First-principles data

FeNi$_5$(101) surface (space group P4/mmm), 11.9-Å-thick slab by HSE06 -> electron work function 4.14 eV
BaFeLaO$_4$(100) surface (space group I4mm), 5.6-Å-thick slab by PBEsol (remark: doubtful) -> electron work function 2.72 eV
Ag$_3$Au$_4$Sn$_2$(100) surface (space group C2/m), 8.7-Å-thick slab by r2SCAN (remark: doubtful) -> electron work function 4.36 eV
Mo$_4$Ta$_5$V(110) surface (space group P4/mmm), 6.8-Å-thick slab by r2SCAN -> electron work function 4.80 eV
PPdTi, slab model of the (001) surface, thickness ≈ 11 Å, indices referred to the ordered cell, V substituted for the outermost Ti by SOGGA -> electron work function 4.27 eV
In2Al (space group Fddd), (010) surface, 7.2 Å film by r2SCAN -> electron work function 4.14 eV
AuO$_3$Ra$_2$(001) surface (space group Immm), 20.1-Å-thick slab by r2SCAN+SOC -> electron work function 1.30 eV
Hf$_2$Ir$_2$La(100) surface (space group I4/mmm), 8.9-Å-thick slab by HSE06 -> electron work function 3.52 eV
Ti4Co5Ag (space group P4/mmm), (110) surface, 8.4 Å film by r2SCAN+rVV10 -> electron work function 4.44 eV
Ta2Nb9 (space group C2/m), (001) surface, 6.2 Å film by HSEsol -> electron work function 3.76 eV
MnSi$_2$, slab model of the (001) surface, t ≈ 15 Å, outermost Si atoms replaced with Ge by HSEsol (remark: doubtful) -> electron work function 4.68 eV
Au$_5$Hf(100) surface (space group C2/m), 13.2-Å-thick slab by r2SCAN -> electron work function 4.97 eV